First-principles data

We ran SCAN on wurtzite cadmium monosulfide (+2% strain applied along the [0001] axis) and found that its calculated bandgap energy is 1.5 eV. In experiments on unstrained CdS (P63mc), the band gap is 2.5 eV (298 K). When HfMoN in P4/nmm is calculated with LDA, the density of states within about 0.2 eV of the Fermi energy is 0.401 states/eV per atom. We ran PET-MAD-S 1.6 (machine-learned potential) on SnPbS₂ in P-3m1 and found that its mean atomic volume is 26 Å3/atom. When RbMgAsBrCl₅ in P1 is calculated with GGA-PBEsol, the B0 is 17 GPa. We ran GGA-PBEsol on Nb₂O₅ (diniobium pentoxide) in Pmmn and found that its lowest ω_opt(Γ) (< 0 if imaginary) is 37.47 cm-1, its orientation-averaged phonon thermal conductivity at 300 K is 9.040 W/(m K) and its mean phonon thermal conductivity κph at 300 K, excluding phonon-isotope scattering is 9.044 W/(m K). When Nb2O5 (amorphous) is measured, the thermal conductivity is 1 W/(m K) (film, 298 K, before heating, picosecond thermoreflectance). When Au3Ni2In in P-6m2 is calculated with r²SCAN, the lowest ω_opt(Γ) (< 0 if imaginary) is 31.46 cm-1. We ran HSE on Fe₂Ga₂S₅ in P-3m1 (remark: not the ground state) and found that its largest atomic spin magnetic moment is 3.630 Bohr magnetons. We ran GGA-PBEsol on Hg₃Be₃Se₄Te₂ in P3m1 and found that its ΔEf is -0.3 eV/atom. When AlB3Sb2As2 in Cm is calculated with r²SCAN0 (remark: doubtful), the calculated bandgap energy is 1.1 eV. When LiNa₂BN₂ in I4/mmm is calculated with WC, the conduction-band effective mass is 0.47 mₑ. When Sc₃RuAg₂ in P4/mmm (-1% strain applied along the [001] axis) is calculated with HSEsol, the calculated bandgap energy is 0.0 eV. We ran SCAN+rVV10 on BaScSiF in P4/nmm (biaxially strained by +0.75% in the (100) plane) and found that its calculated bandgap energy is 0.8 eV. When Sc₄ZrC₄ in I4/m is calculated with r²SCAN, the crystallographic density Dx is 4.063 g/cc, the mean distance to the closest neighbouring atom is 2.247 Å, the length of lattice vector a is 7.490 Å, the lattice parameter c is 4.649 Å and the mean bond length between the C site and its 6 nearest neighbours is 2.335 Å. We ran r²SCAN on SrP₂O₆ (strontium metaphosphate) in P-31m and found that its ΔEf is -2.5 eV/atom. Experimentally, SrP2O6 (phase not stated) has a formation enthalpy of -587.5 kcal/mol (derived from vapour pressure data, Knudsen effusion). When TaNbSi in Fmmm is calculated with HSE, the lowest ω_opt(Γ) (< 0 if imaginary) is 114.6 cm-1. When Au₂ZnGeS₄ in I-42m is calculated with SG4, the mean atomic volume is 21 Å3/atom. When half-Heusler HfIrSb is calculated with AK13 (remark: doubtful), the orientationally averaged electronic relative permittivity εr,∞ is 14.65 and the direction-averaged n(0) is 3.828. We ran r²SCAN+SOC on MgVGe in P4/nmm (under 6 GPa pressure) and found that its density of states within about 0.2 eV of the Fermi energy is 0.495 states/eV per atom. When Cs2SrSn2Se2S2 in C2/m is calculated with optB88-vdW, the ΔEf is -1.3 eV/atom. When Zr₂NiSi₂ in P4/mbm is calculated with r²SCAN, the ΔEf is -0.8 eV/atom. We ran WC on Mg₂ZnAs₂ in P3m1 and found that its calculated bandgap energy is 0.5 eV. We ran GGA-PBEsol on Ge₅SnS₅Te in P3m1 and found that its crystallographic density Dx is 4.795 g/cc, its mean distance to the closest neighbouring atom is 2.565 Å, its length of lattice vector a is 3.589 Å, its lattice parameter c is 23.89 Å and its first-shell ⟨d⟩ at the Ge site is 2.794 Å. We ran GGA-PBEsol on RbLaSe₂ in R-3m and found that its calculated lowest direct band-gap energy E_dir is 2.468 eV. We ran MACE-MPA-0 (machine-learned potential) on CaSiO₂S in P4mm and found that its mean atomic volume is 14 Å3/atom.